* interstitial H in amorphous InGaZnO4 of low density (5.53 g/cm³), 168-atom sample no. 8, Fermi level at the conduction band minimum, against ½H2: HSE06 (remark: a learned potential made the glass; not checked against measurements; includes a lasting rearrangement of the glass) formation energy at the energetically preferred site for a hydroxyl beside a pair of trapped electrons, net charge -1 -0.35 eV
* interstitial H in non-crystalline Ga$_2$O$_3$, Δμ = 0 relative to ½H$_2$, E$_F$ = CBM, sample 7 with 180 atoms: HSE06 (relaxed in HSE06) (remark: a learned potential made the glass; not checked against measurements) E$_f$ at the most stable site (q = +1) -0.23 eV, most-stable-site formation energy (charge -1, only hydridic H counted at -1) 0.30 eV
* interstitial H in amorphous In-Ga oxide (In:Ga = 1:2), 180-atom sample no. 8, Fermi level at the conduction band minimum, against ½H2: r²SCAN (remark: a learned potential made the glass; not checked against measurements) E$_f$ at the most stable site (q = +1) -1.15 eV, most-stable-site formation energy (charge -1, only hydridic H counted at -1) 0.94 eV
* interstitial H in a non-crystalline In-Ga-Zn mixed oxide (In:Ga:Zn = 4:1:1 by moles of metal), Δμ = 0 relative to ½H$_2$, E$_F$ = CBM, sample 2 with 174 atoms: HSE06 (relaxed in HSE06) (remark: a learned potential made the glass; not checked against measurements; includes a lasting rearrangement of the glass) formation energy at the energetically preferred site for a hydroxyl beside a pair of trapped electrons, net charge -1 0.28 eV
* interstitial H in a non-crystalline In-Ga-Zn mixed oxide (In:Ga:Zn = 2:1:1 by moles of metal), Δμ = 0 relative to ½H$_2$, E$_F$ = CBM, sample 7 with 171 atoms: r²SCAN (remark: a learned potential made the glass; not checked against measurements; includes a lasting rearrangement of the glass) formation energy at the energetically preferred site for a hydroxyl beside a pair of trapped electrons, net charge -1 -0.10 eV
* interstitial H in amorphous In-Ga-Zn oxide (In:Ga:Zn = 2:1:3), 162-atom sample no. 2, Fermi level at the conduction band minimum, against ½H2: DD-PBE0 (remark: a learned potential made the glass; not checked against measurements; includes a lasting rearrangement of the glass) formation energy at the energetically preferred site for a hydroxyl beside a pair of trapped electrons, net charge -1 -0.27 eV
* V_O defect in amorphous Ga-Zn oxide, Ga/Zn = 1/5, Δμ = 0 relative to ½O$_2$, E$_F$ = CBM, sample 7 with 150 atoms: HSE06 (relaxed in HSE06) (remark: a learned potential made the glass; not checked against measurements; corrected for the glass's own relaxation) E$_f$ at the most stable site (q = +2) 2.50 eV
* interstitial H in a non-crystalline In-Ga-Zn mixed oxide (In:Ga:Zn = 1:3:6 by moles of metal), averaged over samples, E$_F$ at the CBM, relative to ½H$_2$: DD-PBE0 (remark: a learned potential made the glass; not checked against measurements) E$_f$ at the most stable site (q = +1) -0.34 eV, most-stable-site formation energy (charge -1, only hydridic H counted at -1) -0.23 eV
* V_O in a-In-Ga-Zn-O (In:Ga:Zn = 4:2:3), Δμ = 0 relative to ½O$_2$, E$_F$ = CBM, sample 6 with 168 atoms: r²SCAN (remark: a learned potential made the glass; not checked against measurements) E$_f$ at the most stable site (q = 0) 2.65 eV
* interstitial H in a non-crystalline In-Ga-Zn mixed oxide (In:Ga:Zn = 1:1:2 by moles of metal), Δμ = 0 relative to ½H$_2$, E$_F$ = CBM, sample 6 with 162 atoms: HISS (remark: a learned potential made the glass; not checked against measurements; includes a lasting rearrangement of the glass) formation energy at the energetically preferred site for a hydroxyl beside a pair of trapped electrons, net charge -1 -0.28 eV
* interstitial H in a non-crystalline In-Ga-Zn mixed oxide (In:Ga:Zn = 1:2:1 by moles of metal), Δμ = 0 relative to ½H$_2$, E$_F$ = CBM, sample 2 with 171 atoms: DD-PBE0 (remark: a learned potential made the glass; not checked against measurements; includes a lasting rearrangement of the glass) formation energy at the energetically preferred site for a hydroxyl beside a pair of trapped electrons, net charge -1 -0.51 eV
* V_O defect in amorphous In-Zn oxide, In/Zn = 5/1, Δμ = 0 relative to ½O$_2$, E$_F$ = CBM, sample 1 with 174 atoms: HISS (remark: a learned potential made the glass; not checked against measurements) E$_f$ at the most stable site (q = +2) 2.28 eV, E$_f$ at the most stable site (q = 0) 2.24 eV